RS-DDH gives triclinic CaLaZnNbO6 (space group No. 1) a calculated smallest direct gap of 5.375 eV.